Computed values

According to r²SCAN+U, CuRb4Ge2O7 (space group P-1) has a 4p-projected electron count per Rb site in the occupied bands of 6.0, an occupied Rb 4p band centre relative to the VBM of -9.82 eV, a 3d-projected electron count per Cu site in the occupied bands of 9.2, an occupied Cu 3d band centre relative to the VBM of -3.50 eV, a 4s-projected electron count per Ge site in the occupied bands of 0.5 and an occupied Ge 4s band centre relative to the VBM of -6.85 eV.

At the r2SCAN meta-GGA level, Cr2NpGe2 (space group Immm) shows a 4s-projected electron count per Ge site in the occupied bands of 1.3, an occupied Ge 4s band center relative to the Fermi level of -9.00 eV, a 4p-projected electron count per Ge site in the occupied bands of 3.0 and an occupied Ge 4p band center relative to the Fermi level of -2.93 eV.

According to r²SCAN+rVV10, C10H13BiCl2O2 (space group P-1) has a 1s-projected electron count per H site in the occupied bands of 0.7, an occupied H 1s band centre relative to the VBM of -5.41 eV, a 2p-projected electron count per C site in the occupied bands of 2.9, an occupied C 2p band centre relative to the VBM of -4.72 eV, a 6s-projected electron count per Bi site in the occupied bands of 1.9 and an occupied Bi 6s band centre relative to the VBM of -8.82 eV.

At the r2SCAN meta-GGA level, TaHfSb (space group I4/mmm) shows a 5d-projected electron count per Hf site in the occupied bands of 3.2, an occupied Hf 5d band center relative to the Fermi level of -2.53 eV, a 5d-projected electron count per Ta site in the occupied bands of 4.2, an occupied Ta 5d band center relative to the Fermi level of -2.35 eV, a 5s-projected electron count per Sb site in the occupied bands of 1.4 and an occupied Sb 5s band center relative to the Fermi level of -10.99 eV.

At the r2SCAN meta-GGA level, Co4LaBaAs4 (space group P4/mmm) shows a 5p-projected electron count per Ba site in the occupied bands of 6.0, an occupied Ba 5p band center relative to the Fermi level of -13.91 eV, a 5d-projected electron count per La site in the occupied bands of 2.3, a 4f-projected electron count per La site in the occupied bands of 0.2, an occupied La 4f band center relative to the Fermi level of -1.99 eV and a 3d-projected electron count per Co site in the occupied bands of 8.0.

At the r2SCAN meta-GGA level, Li2HfZrIr2Ge2 (space group P-4m2) shows a 4s-projected electron count per Ge site in the occupied bands of 1.3, an occupied Ge 4s band centre relative to the VBM of -9.21 eV, a 4p-projected electron count per Ge site in the occupied bands of 3.2 and an occupied Ge 4p band centre relative to the VBM of -3.30 eV.

According to r2SCAN meta-GGA, AlGa4La (space group Cmcm) has a 4p-projected electron count per Ga site in the occupied bands of 1.9, an occupied Ga 4p band center relative to the Fermi level of -3.42 eV, a 3p-projected electron count per Al site in the occupied bands of 2.0 and an occupied Al 3p band center relative to the Fermi level of -4.36 eV.

At the r2SCAN meta-GGA level, SnInPd6 (space group P4/mmm) shows a 4d-projected electron count per Pd site in the occupied bands of 9.4, an occupied Pd 4d band center relative to the Fermi level of -2.54 eV, a 5s-projected electron count per In site in the occupied bands of 1.1, an occupied In 5s band center relative to the Fermi level of -5.86 eV, a 5p-projected electron count per In site in the occupied bands of 1.9 and an occupied In 5p band center relative to the Fermi level of -3.59 eV.

According to r2SCAN meta-GGA, Ga2Mn6CN (space group Fm-3m) has a 2p-projected electron count per C site in the occupied bands of 3.5, an occupied C 2p band center relative to the Fermi level of -5.43 eV, a 2p-projected electron count per N site in the occupied bands of 4.4 and an occupied N 2p band center relative to the Fermi level of -6.26 eV.

According to r2SCAN meta-GGA, Bi3Sc5 (space group P63/mcm) has a 3d-projected electron count per Sc site in the occupied bands of 2.0, an occupied Sc 3d band center relative to the Fermi level of -1.61 eV, a 6s-projected electron count per Bi site in the occupied bands of 1.6, an occupied Bi 6s band center relative to the Fermi level of -11.79 eV, a 6p-projected electron count per Bi site in the occupied bands of 3.9 and an occupied Bi 6p band center relative to the Fermi level of -3.45 eV.

According to r2SCAN meta-GGA, Pd3ZrSr2As4 (space group P-4m2) has a 4d-projected electron count per Zr site in the occupied bands of 3.1, an occupied Zr 4d band center relative to the Fermi level of -2.80 eV, a 4d-projected electron count per Pd site in the occupied bands of 9.3, an occupied Pd 4d band center relative to the Fermi level of -3.48 eV, a 4s-projected electron count per As site in the occupied bands of 1.7 and an occupied As 4s band center relative to the Fermi level of -11.54 eV.

According to r2SCAN meta-GGA, TaAuS2 (space group P-6m2) has a 5d-projected electron count per Au site in the occupied bands of 9.6, an occupied Au 5d band center relative to the Fermi level of -4.26 eV, a 5d-projected electron count per Ta site in the occupied bands of 4.1, an occupied Ta 5d band center relative to the Fermi level of -3.56 eV, a 3p-projected electron count per S site in the occupied bands of 4.5 and an occupied S 3p band center relative to the Fermi level of -4.90 eV.

According to r2SCAN meta-GGA, EuLu2F8 (space group C2/m) has a 4f-projected electron count per Lu site in the occupied bands of 14, an occupied Lu 4f band centre relative to the VBM of -6.18 eV, a 2p-projected electron count per F site in the occupied bands of 5.6 and an occupied F 2p band centre relative to the VBM of -7.91 eV.

At the r²SCAN+rVV10 level, K2HgBrCl3 (space group R-3m) shows a 3p-projected electron count per Cl site in the occupied bands of 5.7 and an occupied Cl 3p band centre relative to the VBM of -1.05 eV.

At the r2SCAN meta-GGA level, Th2MnN4 (space group I4/mmm) shows a 3d-projected electron count per Mn site in the occupied bands of 5.0, an occupied Mn 3d band centre relative to the VBM of -3.64 eV, a 6d-projected electron count per Th site in the occupied bands of 1.6, an occupied Th 6d band centre relative to the VBM of -3.36 eV, a 5f-projected electron count per Th site in the occupied bands of 0.6 and an occupied Th 5f band centre relative to the VBM of -2.20 eV.

At the r2SCAN meta-GGA level, Pd8Au2Te (space group C2/m) shows a 4d-projected electron count per Pd site in the occupied bands of 9.4, an occupied Pd 4d band center relative to the Fermi level of -2.39 eV, a 5d-projected electron count per Au site in the occupied bands of 9.7, an occupied Au 5d band center relative to the Fermi level of -3.99 eV, a 5s-projected electron count per Te site in the occupied bands of 1.7 and an occupied Te 5s band center relative to the Fermi level of -12.70 eV.

At the r2SCAN meta-GGA level, Ba4Ga2O7 (space group P21/c) shows a 2p-projected electron count per O site in the occupied bands of 5.2 and an occupied O 2p band centre relative to the VBM of -1.19 eV.

At the r2SCAN meta-GGA level, Sn2Co (space group Fm-3m) shows a 3d-projected electron count per Co site in the occupied bands of 8.1, an occupied Co 3d band center relative to the Fermi level of -1.29 eV, a 5s-projected electron count per Sn site in the occupied bands of 1.4, an occupied Sn 5s band center relative to the Fermi level of -7.65 eV, a 5p-projected electron count per Sn site in the occupied bands of 2.6 and an occupied Sn 5p band center relative to the Fermi level of -3.68 eV.

At the r2SCAN meta-GGA level, Sr3Rh4Zn2 (space group C2/m) shows a 4d-projected electron count per Rh site in the occupied bands of 8.7, an occupied Rh 4d band center relative to the Fermi level of -1.99 eV, a 3d-projected electron count per Zn site in the occupied bands of 10 and an occupied Zn 3d band center relative to the Fermi level of -7.08 eV.

At the r²SCAN+rVV10 level, C4H14F2N2O10P2U2 (space group P-1) shows a 2p-projected electron count per N site in the occupied bands of 3.6, an occupied N 2p band centre relative to the VBM of -6.86 eV, a 1s-projected electron count per H site in the occupied bands of 0.7, an occupied H 1s band centre relative to the VBM of -5.03 eV, a 6d-projected electron count per U site in the occupied bands of 1.7 and an occupied U 6d band centre relative to the VBM of -3.30 eV.

At the r²SCAN+U level, Nb8FeMn3O24 (space group P2) shows a 3d-projected electron count per Mn site in the occupied bands of 5.1, an occupied Mn 3d band centre relative to the VBM of -2.75 eV, a 3d-projected electron count per Fe site in the occupied bands of 6.1, an occupied Fe 3d band centre relative to the VBM of -3.45 eV, a 4d-projected electron count per Nb site in the occupied bands of 2.5 and an occupied Nb 4d band centre relative to the VBM of -5.37 eV.

At the r2SCAN meta-GGA level, MgZr2Zn2 (space group Cmmm) shows a 4d-projected electron count per Zr site in the occupied bands of 3.6, an occupied Zr 4d band center relative to the Fermi level of -1.31 eV, a 3d-projected electron count per Zn site in the occupied bands of 9.9 and an occupied Zn 3d band center relative to the Fermi level of -7.15 eV.

According to r2SCAN meta-GGA, AlZnZr4C2 (space group P-6m2) has a 2p-projected electron count per C site in the occupied bands of 3.3 and an occupied C 2p band center relative to the Fermi level of -3.03 eV.

At the r2SCAN meta-GGA level, Pd3NiTi2ZrAs4 (space group Pm) shows a 4d-projected electron count per Pd site in the occupied bands of 9.2, an occupied Pd 4d band center relative to the Fermi level of -3.74 eV, a 4s-projected electron count per As site in the occupied bands of 1.6, an occupied As 4s band center relative to the Fermi level of -12.11 eV, a 4p-projected electron count per As site in the occupied bands of 3.8 and an occupied As 4p band center relative to the Fermi level of -4.21 eV.